DFT results

Compound & Symmetry & Case & Method & Remark & Result \\
\hline
BaPb3Te4 & R-3m & - & r2SCAN+rVV10 & - & volume per atom 36.4 Å³ per atom \\
La-Co-Ni compound LaCoNi$_{4}$ & Cmmm & j: 1.25, double counting: fixed, bands: r2scan, kelvin: 600 & r2SCAN+DMFT at 600 K with J = 1.25 eV and a fixed double counting, paramagnetic, with an assumed rate for phonons & - & paramagnetic-state electrical resistivity at 600 K from dynamical mean-field theory 79.6 micro-ohm cm \\
LBO (LiB3O5) & Pna21 & (210) surface & DFT-r2SCAN & - & specific surface energy 0.82 J/m² \\
Cd2 O5 Si1 & Imm2 & - & Boltzmann equation in r2SCAN & - & wave-like tunneling fraction of the lattice thermal conductivity at 300 K calculated with r2SCAN 18.76 %; lattice thermal conductivity anisotropy ratio κ$_{max}$/κ$_{min}$ at 300 K (BTE, r2SCAN) 1.14; r2SCAN BTE phonon thermal conductivity κ$_{ph}$ in the direction of poorest heat conduction at 300 K 1.28 W/m-K; r2SCAN average phonon linewidth-to-frequency ratio at 300 K 6.1 %; κ$_{l}$,avg (300 K, phonon BTE, r2SCAN) 1.40 W/m-K \\
Cs1 Sb1 Se2 & P2$_{1}$/c & - & a photodiode's simulation (drift-diffusion, with HSE06's gap and AMSET on r2SCAN's bands) & for evenly absorbed light, since the calculation absorbs none & photodiode 3 dB bandwidth 0.20 GHz; saturation current density J$_{sat}$ 61.3 A/cm² \\
LaBi$_{5}$O$_{9}$ (lanthanum bismuth oxide) & Cm & (100) surface & r2SCAN+rVV10 & may be polar & specific surface energy 0.57 J/m² \\
Hf$_{4}$FeN$_{2}$ (hafnium iron nitride) & Cmcm & - & DFT-r2SCAN & - & compression modulus 196 GPa \\
ordered Mg$_{0.5}$Hg$_{0.5}$Se & I$\bar{4}$2d & temperature: 300, grain: 20 & Boltzmann equation in PBEsol & - & mean κ$_{L}$ at 300 K (BTE, PBEsol) 0.81 W/m-K; lattice thermal conductivity along the least conductive direction at 300 K (BTE, PBEsol) 0.78 W/m-K; PBEsol-BTE phonon thermal conductivity anisotropy factor (maximum/minimum) at T = 300 K 1.13; phonon ⟨Γ/ω⟩ at 300 K (PBEsol, BTE) 4.69 %; relative contribution of phonon coherences to the lattice thermal conductivity at 300 K (BTE, PBEsol) 12.86 %; directionally averaged κ$_{L}$ at 300 K for 20 nm grains from the PBEsol phonon BTE 0.44 W/m-K \\
O'3-sodium nickel dioxide & - & - & Boltzmann equation in r2SCAN+U & without scattering by spins & r2SCAN+U anisotropy ratio (max/min) of the lattice thermal conductivity at 300 K 3.62; smallest eigenvalue of the κ$_{lat}$ tensor (r2SCAN+U, T = 300 K) 8.35 W/m-K; directionally averaged κ$_{L}$ at 300 K (BTE, r2SCAN+U) 17.29 W/m-K \\
Ba2LaO3 & Immm & (105) surface & DFT-r2SCAN & - & specific surface energy 0.46 J/m² \\
As4 Mg2 Si1 Sn1 & I$\bar{4}$ & - & DD-r2SCANH with spin-orbit coupling & - & excess of the smallest direct bandgap over the fundamental bandgap at the DD-r2SCANH level 0.00 eV \\
silicon(IV) sulfide & Fdd2 & - & HSE06+D3 & - & total magnetic moment per atom 0.00 μ_B/atom \\
Ta2Ni3Se8 & Pbam & - & DFT-r2SCAN & - & formation energy -0.69 eV atom⁻¹ \\
Pd-Ag compound Pd$_{5}$Ag$_{4}$ & I4/mmm & (110) surface & DFT-r2SCAN & - & specific surface energy 1.30 J/m² \\
Ca-Rh-Ga compound Ca$_{3}$RhGa$_{3}$ & Imm2 & - & DFT-r2SCAN & - & volume per atom 24.1 Å³ per atom \\
H1 Tb1 Te1 & P$\bar{6}$m2 & - & DFT-r2SCAN & - & λ (r2SCAN, 0.05 holes/atom) 0.448; logarithmic average phonon frequency ω$_{log}$ at 0.05 holes per atom in r2SCAN 17.2 meV; r2SCAN superconducting transition temperature from anisotropic theory with 0.05 holes per atom 0.9 K; SC transition temperature (r2SCAN, hole-doped, 0.05 h⁺/atom) 1.2 K \\
RbBiTe$_{2}$ (rubidium bismuth telluride) & R$\bar{3}$m & - & strained cells' stresses (r2SCAN+rVV10) & - & longitudinal modulus used as AMSET input 52 GPa \\
Hg2Zn2TeS3 & C2 & - & r2SCAN+rVV10 & - & formation energy -0.50 eV atom⁻¹ \\
Sr$_{2}$Bi$_{2}$S$_{5}$ (strontium bismuth sulfide) & P$\bar{3}$m1 & - & Boltzmann equation in r2SCAN+rVV10 & - & r2SCAN BTE coherent share of κ$_{lat}$ at 300 K 7.63 %; lattice thermal conductivity anisotropy ratio κ$_{max}$/κ$_{min}$ at 300 K (BTE, r2SCAN) 3.47; smallest principal value of the lattice thermal conductivity tensor at 300 K from r²SCAN with van der Waals interactions 0.94 W/m-K; mean relative phonon linewidth at 300 K (dispersion-corrected r2SCAN) 3.3 %; κ$_{l}$,avg (300 K, phonon BTE, r2SCAN) 2.48 W/m-K \\
Tb$_{2}$Co$_{3}$Ge$_{5}$ (terbium cobalt germanide) & Ibam & treated as non-magnetic & DFT-r2SCAN & - & formation energy -0.53 eV atom⁻¹ \\
As4 Ga2 Si1 Zn1 & I$\bar{4}$ & - & DFT-r2SCAN & - & elastic shear modulus 48 GPa; Young's modulus 118 GPa \\
ordered CaSe$_{0.8}$S$_{0.2}$ & I$\bar{4}$m2 & - & HSEsol & - & formation energy -1.98 eV atom⁻¹ \\
Ni-Rh-Ga compound Ni$_{3}$RhGa$_{4}$ & R3 & (11$\bar{2}$3) surface, treated as non-magnetic & DFT-r2SCAN & - & specific surface energy 1.56 J/m² \\
Ca-Au compound CaAu$_{2}$ & Imma & - & r2SCAN+rVV10 & - & elastic shear modulus 17 GPa; Young's modulus 49 GPa \\